Crystal, Symmetry, System, Method, Remark, Result
NiTiSb(1 1 0), "F-43m, #216", 10.4 Å film, vdW-DF-C09, -, vacuum work function 4.14 eV
Ba2CuAsO, P21/m, -, HSE06, -, Voigt–Reuss–Hill shear modulus 28.78 GPa; Young's modulus (Voigt–Reuss–Hill average) 72.84 GPa; Hill-averaged Poisson ratio 0.265; longitudinal acoustic velocity (polycrystalline average) 3.950 km/s; transverse acoustic velocity vT in polycrystalline form 2.232 km/s; elastic-constant Debye temperature TD 253.9 K
Pt2RhTi3(1 0 1), "P4/mmm, #123", 10.9 Å film, PBEsol, -, vacuum work function 4.46 eV
TiTa2HfSe8, -, "P at the Se position (site 1 of 8) in a sheet, 1 in 32", HSE06, "doubtful: the cells may differ in a second way, such as a distortion that only some of them made, so their differences needn't come from the stated change", electronic density of states near the Fermi level (within about 0.4 eV) 0.208 states/eV per atom
Al2Ru3TaTi4(1 1 0), "P4mm, #99", 6.4 Å film, PET-MAD-S 1.6 (machine-learned potential), -, surface energy 2.13 J m-2
NiCo2Ir, -, "(11-20)-oriented film, about 8 Å thick, with Pt for the outermost Co", HISS, -, total magnetic moment per atom 1.18 Bohr magnetons per atom
InCaO2Cl(1 0 0), "C2/m, #12", 21.6 Å film, r2SCAN, -, surface energy 0.84 J m-2
Zn2CdMg2Se5(1 0 0), "Imm2, #44", 6.2 Å film, r2SCAN+D3(BJ), doubtful: it includes the strain energy of another functional's geometry, surface energy 0.59 J m-2
PdIn6, P4/mmm, "neutral In vacancy (site 1 of 3), 28-atom cell", HSE06, -, electronic density of states near the Fermi level (within about 0.4 eV) 0.400 states/eV per atom
Rh2V3Ta3(10-10), "R32, #155", 8.0 Å film, optB88-vdW, -, computed bandgap 0.00 eV
SnCu2S3, "Cc, #9", "I at the S position (site 3 of 3), 1 in 18", PBEsol, "doubtful: the moment doesn't fit the electron count, so bands are partly filled on this k-mesh", net magnetic moment of the simulation cell (spin only) 0.649 μB; max. atomic spin moment ms 0.075 μB
Y3Sc4N7, Immm, "C substituting for N (site 3 of 4), 1 in 14", SOGGA11, "doubtful: the moment doesn't fit the electron count, so bands are partly filled on this k-mesh", net magnetic moment of the simulation cell (spin only) 0.751 μB; max. atomic spin moment ms 0.234 μB
ordered In0.875Ga0.125P, "Fmm2, #42", "Cd at the In position (site 1 of 3), 1 in 14", LAK, -, computed maximum bandgap in the neighbourhood of the Fermi energy 1.663 eV; computed HOMO-LUMO gap 0.000 eV
RuB(1 1 0), "I41md, #109", 9.0 Å film, rev-vdW-DF2, -, electronic density of states near the Fermi level (within about 0.2 eV) 0.770 states/eV per atom
B2 AlNi, "Pm-3m, #221", "Mn at the Ni position, 1 in 16", r2SCAN, -, unit-cell parameter a 2.865 Å; ⟨d⟩ from the doped site to its 8 NNs 2.474 Å; volumetric strain based on volume per atom 0.218 %
MnPdLaGe2, "I-4m2, #119", -, PBEsol, -, electronic density of states near the Fermi level (within about 0.2 eV) 0.511 states/eV per atom; spin polarisation of the electronic states near the Fermi level -1.66 %; Voigt–Reuss–Hill shear modulus 51.47 GPa; Young's modulus (Voigt–Reuss–Hill average) 133.1 GPa; single-crystal elastic constant C11 176.4 GPa; single-crystal elastic constant C12 59.27 GPa